Calculated properties

rev-vdW-DF2 predicts that the reaction Ru(CH2CHCHCH)(PhEt)* → Ru(PhEt)* + CH2CHCHCH* on Ru(10-11) (PhEt: ethylbenzene) (remark: the saddle has no imaginary mode on a rigid slab; the barrier may be too low, as DFT didn't follow the whole path) has a Ru-C distance in the transition state (breaking bond) of 2.85 Å, a net Bader charge on the adsorbate in the transition state of -0.80 e and a zero-point correction to the forward barrier of -0.02 eV.